Calculated properties

intermetallic SrCuSn2 [Cmcm, no. 63]
functional: HSEsol
calculated energy band gap: 0.00 eV

Ca3NiAl3Si2 [P-62m], (10-10) surface, 17.7 Å film
functional: hybrid DFT (HSE06)
calculated energy band gap: 0.00 eV

indium(III) phosphate [I-4, no. 82]
functional: HSE12s
calculated energy band gap: 5.61 eV
experiment: InPO4 (Cmcm): band gap 3.8 eV

(100) intermetallic Ni2AuIn surface [I-4m2, no. 119], d_slab = 7.6 Å
functional: hybrid DFT (HSE06)
calculated energy band gap: 0.00 eV

(11-20) In3Ga2PSb4 surface [R3m, no. 160], d_slab = 4.4 Å
functional: DFT-PBEsol
calculated energy band gap: 1.19 eV

(001) zirconium(IV) sulfide surface [Fd-3m, no. 227], d_slab = 10.3 Å
functional: DFT-PBEsol
calculated energy band gap: 0.53 eV
experiment: bulk ZrS2 (P-3m1): band gap 1.7 eV

(11-20) Pb2STe surface [R3m, no. 160], d_slab = 8.5 Å
functional: hybrid DFT (HSE06)
calculated energy band gap: 1.87 eV

intermetallic Ti4FeRh [P4/mmm, no. 123]
functional: HSE12+SOC
calculated energy band gap: 0.00 eV